DFT results

Task: estimate the r²SCAN+rVV10 with independent particles and HSE06's gap, where absorption reaches 1 per μm result for NaCaTaSe2S2 [Pnma] (remark: by direct transitions alone, 0.11 eV above the indirect gap).
Answer: photon energy at which the absorption coefficient reaches 1 μm⁻¹ 3.27 eV

Task: estimate the r²SCAN, of the electrons alone, at long wavelengths result for matlockite-type bismuthyl chloride.
Answer: linear birefringence 0.283 and refractive index 2.363
When it is measured, the size of the birefringence is 0.03 (bismoclite, at 589 nm) and the refractive index is 2.15 (at 589 nm, 298 K).

Q: What does r²SCAN, of the electrons alone, at long wavelengths give for RbNbS2 [P63/mmc]?
A: The linear birefringence is 1.184.

Task: estimate the DFT-r2SCAN result for RhSn [P21/c].
Answer: ΔEf -0.44 eV/atom

Task: estimate the DFT-r2SCAN result for Ruddlesden-Popper Sr2ZrO4 [I4/mmm].
Answer: optical permittivity ε_opt 3.88

Q: What does a learned potential, harmonic, on a structure that the potential relaxed and DFT didn't give for Na3VSe2S2 [Cc]?
A: The wavenumber of the lowest-lying q = 0 optical phonon computed with an ML potential (negative for an unstable mode) is 41 1/cm, the ω_max(Γ) (MLIP, no LO-TO splitting) is 512 1/cm, the MLIP-predicted frequency of the softest cell-doubling mode (negative for an unstable mode) is 29 1/cm, the frequency of the most unstable phonon mode with a machine-learned interatomic potential (negative, or 0 if all modes are stable) is 0 1/cm, the phonon ω_max (MLIP) is 513 1/cm and the ⟨ωph⟩ (ML potential) is 170 1/cm.

Task: estimate the DFT-HSE06 result for K2(ClF4)(HF2) [P-1].
Answer: magnetization M 0.00 μ_B/atom

Q: What does phonons alone in PBEsol, at 300 K give for ScZrCd [I4mm]?
A: The electronic mean free path ℓ at T = 300 K is 5.7 nm.